PET-OMat-S (machine-learned potential) gives La₃BiSe₂ (space group P3̄m1) an isotropic shear modulus μ (Hill approximation) of 28.67 GPa, a Young's modulus (Voigt–Reuss–Hill average) of 74.11 GPa, an elastic stiffness c11 of 98.36 GPa, an elastic stiffness c12 of 34.14 GPa, an elastic stiffness c13 of 47.66 GPa and an elastic stiffness c33 of 79.86 GPa.

MACE-MPA-0 (machine-learned potential) gives Nb8Ni3Pt (space group C2/m) an isotropic shear modulus μ (Hill approximation) of 40.39 GPa, a Young's modulus (Voigt–Reuss–Hill average) of 113.2 GPa, a ν_VRH of 0.402, an isotropic aggregate V_P of 5.062 km/s, an aggregate shear-wave velocity V_S of 2.054 km/s and a Debye characteristic temperature from elastic data of 274.1 K.